DFT results

Formula & Space group & System & Theory & Valence band maximum below the vacuum level [eV] \\
\hline
cubic BAs & F-43m & (110) surface, 15.2 Å film & HSE03 & 5.42 \\
PbBr2 & R-3m & sheet, 2 layers & hybrid DFT (HSE06) & 7.63 \\
Mg2ZnO3 & C2/m & (100) surface, 12.8 Å film & PBE+D3(BJ) & 5.31 \\
tetragonal zirconia & - & (100)-oriented surface, 9.1 Å thin film & HSE06@PBE & 6.25 \\